DFT results

CdAlBiTe (R3m, rhombohedral)
functional: PBEsol
lowest optical phonon frequency at Γ (imaginary shown as negative): 29.88 1/cm
average κL at 300 K: 6.113 W/mK
κph(300 K) perpendicular to the c axis: 6.151 W/mK
κL along the c axis at 300 K: 6.038 W/mK
mean phonon thermal conductivity κph at 300 K, excluding phonon-isotope scattering: 6.192 W/mK

YGaAl2N4 (Pmm2, orthorhombic)
functional: optPBE-vdW
lowest optical phonon frequency at Γ (imaginary shown as negative): 126.4 1/cm

CsKS (R-3m, rhombohedral), at the lattice parameters of CsKSe
functional: r2SCAN
lowest optical phonon frequency at Γ (imaginary shown as negative): 42.44 1/cm
one-third of the trace of the high-frequency dielectric tensor: 3.031
mean long-wavelength refractive index: 1.741
birefringence n∥ − n⊥ relative to the optic axis: -0.025

SrCu2O2 (I41/amd)
functional: LDA+U
lowest optical phonon frequency at Γ (imaginary shown as negative): 30.65 1/cm

Heusler MnCo2Sn, (001)-plane biaxial strain: -1.5%
functional: HSE06
remark: doubtful
lowest optical phonon frequency at Γ (imaginary shown as negative): 149.2 1/cm

La5Ag (P4/mmm, tetragonal), (110)-plane biaxial strain: +2%
functional: PET-OMat-S (machine-learned potential)
lowest optical phonon frequency at Γ (imaginary shown as negative): 38.77 1/cm

TiNbCAs (P-6m2)
functional: PBEsol
lowest optical phonon frequency at Γ (imaginary shown as negative): 131.5 1/cm
basal-plane resistivity due to electron-phonon scattering at 300 K: 34.77 uOhm cm
c-axis electron-phonon resistivity at 300 K: 36.98 uOhm cm
electron-phonon interaction constant lambda: 0.177
mean free path le of conduction electrons at 300 K: 11.00 nm

Sc3CoAl3Ge2 (P-62m), +1% biaxial strain in the (10-10) plane
functional: PBEsol
lowest optical phonon frequency at Γ (imaginary shown as negative): 165.4 1/cm

NaSbF6 (R-3)
functional: PBEsol
lowest optical phonon frequency at Γ (imaginary shown as negative): 61.82 1/cm

TiTaCu (P4/nmm, tetragonal), at 6 gigapascals
functional: EAM (force field)
lowest optical phonon frequency at Γ (imaginary shown as negative): 95.21 1/cm

Ni3Sb (Pm-3m, cubic)
functional: r2SCAN
lowest optical phonon frequency at Γ (imaginary shown as negative): 149.7 1/cm

3R-WS2 (R3m, rhombohedral), -1.6% strain applied along the [1-100] axis
functional: rVV10
lowest optical phonon frequency at Γ (imaginary shown as negative): 280.5 1/cm

wurtzite MgTe, +4.5% shear, axes [11-20] and [1-100]
functional: PBEsol
lowest optical phonon frequency at Γ (imaginary shown as negative): 35.34 1/cm
one-third of the trace of the high-frequency dielectric tensor: 5.610
mean long-wavelength refractive index: 2.369

Mg7S2Se3Te2 (R3m, rhombohedral), (0001)-plane biaxial strain: -1%
functional: r2SCAN
lowest optical phonon frequency at Γ (imaginary shown as negative): 24.27 1/cm

LaYAgCu (P4mm, tetragonal)
functional: PET-MAD-S 1.6 (machine-learned potential)
lowest optical phonon frequency at Γ (imaginary shown as negative): 59.86 1/cm

MgNiP (I4/mmm, tetragonal)
functional: PBEsol
lowest optical phonon frequency at Γ (imaginary shown as negative): 157.7 1/cm
basal-plane resistivity due to electron-phonon scattering at 300 K: 8.716 uOhm cm
c-axis electron-phonon resistivity at 300 K: 24.87 uOhm cm
electron-phonon interaction constant lambda: 0.168
mean free path le of conduction electrons at 300 K: 17.00 nm

Sn2SiS2Se4 (P3m1, trigonal), at 2 gigapascals
functional: HSE06+D3
lowest optical phonon frequency at Γ (imaginary shown as negative): 20.69 1/cm

Cd3Zn2Se4Te (Cm, monoclinic)
functional: HSE06
lowest optical phonon frequency at Γ (imaginary shown as negative): 39.35 1/cm

Zr3GeO8 (P-43m, cubic)
functional: r2SCAN
lowest optical phonon frequency at Γ (imaginary shown as negative): 145.7 1/cm

Pb2GeSiO8 (C2/m, monoclinic)
functional: SevenNet-0+D3(BJ) (machine-learned potential)
lowest optical phonon frequency at Γ (imaginary shown as negative): 49.59 1/cm

PtAu4 (I4/m), +0.75% biaxial strain in the (100) plane
functional: PBEsol
lowest optical phonon frequency at Γ (imaginary shown as negative): 82.72 1/cm

Ba2TiNbO6 (Fm-3m, cubic)
functional: PBEsol
lowest optical phonon frequency at Γ (imaginary shown as negative): 122.6 1/cm
electron-phonon interaction constant lambda: 0.181
mean free path le of conduction electrons at 300 K: 13.92 nm

delafossite AgInO2, -2% strain applied along the [11-20] axis
functional: WC
lowest optical phonon frequency at Γ (imaginary shown as negative): 72.57 1/cm

InAlO3 (R3c, rhombohedral)
functional: r2SCAN
lowest optical phonon frequency at Γ (imaginary shown as negative): 150.9 1/cm
average κL at 300 K: 12.65 W/mK
κph(300 K) perpendicular to the c axis: 12.43 W/mK
κL along the c axis at 300 K: 13.08 W/mK
mean phonon thermal conductivity κph at 300 K, excluding phonon-isotope scattering: 12.66 W/mK